Calculated properties

delta′-NbN (space group P6<sub>3</sub>/mmc) by RPBE → electronic DOS in a window of about ±0.2 eV centered on the Fermi energy 0.216 states/eV per atom, average v<sub>F</sub> 4.216 10⁵ m/s
Ru2CuNi (space group P3m1) by DFT (PBEsol) → electronic DOS in a window of about ±0.2 eV centered on the Fermi energy 1.079 states/eV per atom, average v<sub>F</sub> 3.165 10⁵ m/s, G<sub>Hill</sub> 104.2 GPa, aggregate Young's modulus Y (VRH) 274.4 GPa, elastic modulus C<sub>11</sub> 425.8 GPa, elastic modulus C<sub>12</sub> 192.8 GPa
C15 LaRh<sub>2</sub> by DFT (PBEsol) → electronic DOS in a window of about ±0.2 eV centered on the Fermi energy 0.485 states/eV per atom, ħω_p (directional average) 3.607 eV, direction-averaged resistivity scaling figure of merit (ρ<sub>0λ</sub>) 17.64 10⁻¹⁶ Ω m²
beta-brass (CuZn) (space group Pm-3m) by DFT-LDA → electronic DOS in a window of about ±0.2 eV centered on the Fermi energy 0.244 states/eV per atom, average v<sub>F</sub> 13.60 10⁵ m/s, ħω_p (directional average) 9.778 eV, direction-averaged resistivity scaling figure of merit (ρ<sub>0λ</sub>) 7.064 10⁻¹⁶ Ω m²